According to revTPSS, a Ca_Y center in L12 YAl₃ (25% Ca doping) has a DOS near E_F (about ±0.4 eV) of 0.319 states/eV per atom.